Simulation summary

DFT-r2SCAN gives the recoil ejection of H2O from the surface of rearranged form of amorphous HfO2 with F, then modified (added HF: 1.7 per nm²) (surface-normal impulse toward the vacuum on all of H2O, linked to the slab by 1 O–Hf bond, its O located 0.58 Å below the uppermost atom, 1.19 nm² cell at 0 K) (remark: not checked against measurements; a learned potential made the glass) a frozen-atom removal energy (to take neutral H2O far away with every atom frozen) of 1.79 eV.
PBEsol on r2SCAN geometries gives the recoil ejection of Si(SiH)F2 from the surface of Si(111), with one H on each top Si atom, then modified (added HF: 1.7 per nm²) (kick along the outward normal to the group Si(SiH)F2 as a whole, which has 3 Si-Si bonds to the surface and whose Si lies 2.98 Å below the highest atom, 1.15 nm² cell at 0 K) (remark: the same calculation in r2SCAN missed its lab check on differences between elements' cohesive energies) a frozen-atom removal energy (to take neutral Si(SiH)F2 far away with every atom frozen) of 6.96 eV.
r2SCAN+rVV10 on r2SCAN geometries gives the recoil ejection of Ti from the surface of initially bare TiN(100), then modified (N replaced by 2 O: 8.4 per nm²) (kick along the outward normal to the Ti atom, which has 4 Ti-O bonds to the surface and lies 0.61 Å below the highest atom, 0.71 nm² cell at 0 K) (remark: not checked against measurements; the free atom's calculated spin isn't the real one's) a frozen-atom removal energy (to take neutral Ti far away with every atom frozen) of 15.34 eV.
RPBE on r2SCAN geometries predicts that the recoil ejection of HCl from the surface of α-cristobalite SiO2(101) with 4.9 single silanols per nm², then modified (added HCl: 4.9 per nm²) (kick along the outward normal to the group HCl as a whole, which has no covalent bonds to the surface and whose H lies 0.34 Å below the highest atom, 1.63 nm² cell at 0 K) (remark: not checked against measurements) has a frozen-atom removal energy (to take neutral HCl far away with every atom frozen) of 0.37 eV.